Simulation summary

crystal & space group & system & method & remark & result \\
\hline
dissociation of adsorbed O$_{2}$ into 2 adsorbed O atoms on Rh(111) at an O precoverage of 6.0 nm⁻² & - & surface cell area 1.01 nm² & r2SCAN+rVV10//rev-vdW-DF2 & the same calculation in rev-vdW-DF2 missed its lab check on clean surfaces' barriers; any barrier to entering the layer is left out; the slab's lower magnetic state isn't used & transition-state level on the energy profile, with the gas-phase reactant as zero -0.83 eV \\
gaseous MoCl(CO)4 & - & name: tetracarbonylchloromolybdenum & binary-encounter-Bethe (BEB) theory on Hartree-Fock orbitals with an ωB97M-V threshold & not checked against measurements; Hartree-Fock's electronic state may differ from DFT's & total electron-impact ionization cross section at the peak 17.5 Å²; electron ionization (EI) cross-section peak energy 87 eV \\
amorphous WO$_{3}$ with 4.1 OH/nm² (model of the native oxide on W) & - & reaction [C2H3O2]* + MoO2Cl2 → Cl* + [C2H3O2]MoO2Cl at a full inhibitor layer of acetic acid (bound by AcOH + OH* → C2H3O2* + H2O; 3.4 per nm²), supercell area 1.46 nm², p$_{gas}$ = 10 Pa & transition-state theory on rev-vdW-DF2//r2SCAN+rVV10 & not checked against measurements; one patch of a glass that a learned potential made; with estimated vibrations & decadic logarithm of the rate coefficient in s⁻¹ for reaction out of the adsorbed state at 400 °C -2.7 \\
amorphous Ga-Zn mixed oxide with a molar Ga-to-Zn ratio of 1:2 & - & Ga atom (bonded to 4 O; to 5 O without the defect; 3.87 Å from the defect) at an O vacancy holding one H (charge -1; as H on metal; the missing O was bonded to 2 Ga and 1 Zn; nearest metals Ga at 1.6 Å, Ga at 1.7 Å, Zn at 2.1 Å, Zn at 2.6 Å and Zn at 3.5 Å) & DFT-r2SCAN & such values missed their lab check; a learned potential made the glass; metals trap two of the electrons, and in HSE06 such forms are almost never as stable as charge +1 & C_Q(⁷¹Ga) 27.4 MHz; EFG asymmetry parameter η 0.37 \\
a-InGaZnO$_{4}$ (cooling rate 3 K/ps) & - & O atom (bonded to 3 In and 1 Ga at 1.86 to 2.31 Å), quenched structure 1, no defects & HSE06 on r2SCAN geometries & such values missed their lab check; a learned potential made the glass & C_Q(¹⁷O) -1.97 MHz \\
cyclo[CCCHCHCH] adsorbed on Ru/Si-terminated CsCl-type RuSi(110) & - & - & optB88-vdW//rev-vdW-DF2 & the same calculation in rev-vdW-DF2 missed its lab check & E$_{form}$ using CH$_{4}$ gas and H$_{2}$ gas as references 6.58 eV \\
amorphous-phase Ga$_{2}$O$_{3}$ & - & Ga atom (neighbours O at 1.89, 1.89, 1.98 and 2.09 Å; H at 1.60 Å; nearest metal Ga at 2.85 Å; 1.6 Å from the defect) at an O vacancy holding one H (charge -1; as H on metal; the missing O was bonded to 3 Ga; nearest metals Ga at 1.7 Å, Ga at 1.8 Å, Ga at 2.5 Å, Ga at 3.0 Å and Ga at 3.7 Å) & HSE06 on r2SCAN geometries & such values missed their lab check; a learned potential made the glass; metals trap two of the electrons, and in HSE06 such forms are almost never as stable as charge +1 & C_Q(⁷¹Ga) -16.4 MHz; EFG asymmetry parameter η 0.70 \\
reaction [CoCl2]2(g) + 2 SiH2Cl2(g) → Co2Si(s) + SiCl4(g) + 4 HCl(g) & - & - & r2SCAN+rVV10//rev-vdW-DF2 & this method missed its lab check, putting depositions too far uphill & electronic energy change of the reaction, ΔE -1.62 eV; Δ$_{r}$G at 200 °C, p$_{i}$ = 1 bar for every gas -2.34 eV; Δ$_{r}$G at 300 °C, p$_{i}$ = 1 bar for every gas -2.48 eV; Δ$_{r}$G at 400 °C, p$_{i}$ = 1 bar for every gas -2.62 eV \\
gaseous Si(NH2)(OMe)3⁺ & - & doublet, cation of: aminotrimethoxysilane & ωB97X-D3(BJ) & - & ∠(O–Si–O)_max 120 degrees \\
bare Cu(111) & - & inhibitor layer of 1-hexyne (bound by BuCCH → C6H9* + ½ H2), 1.48 nm² cell, 0.7 molecules per nm² & r2SCAN+rVV10 & - & mean C-Cu bond length to the surface 2.08 Å; mean Bader charge summed over the atoms of a molecule's largest adsorbed fragment -0.49 e; dipole moment change per cell with respect to the uninhibited surface (positive end outward = positive) 0.53 e Å \\
reaction Al(N(CH3)2)2(EtCp)* → Al(N(CH3)2)2* + (EtCp)* on Al-terminated RuAl(100) & - & - & optB88-vdW//rev-vdW-DF2 & the same calculation in rev-vdW-DF2 missed its lab check & E$_{a}$ from the adsorbed reactant 0.55 eV; transition-state level on the energy profile, with the gas-phase reactant as zero -2.82 eV \\
GaN & P6$_{3}$mc & ordered substitutional alloy with In occupying 1/6 of the Ga sites, WZ structure, P31m Ga$_{5}$InN$_{6}$ cell, charge state q = 0, tension ∥ [0001], other σ$_{ij}$ = 0 & HSE06 on r2SCAN geometries & on a coarse k-mesh that may miss the band edges & band gap at the r2SCAN peak stress (highest occupied to lowest unoccupied level, zero if the solute adds carriers) 1.38 eV \\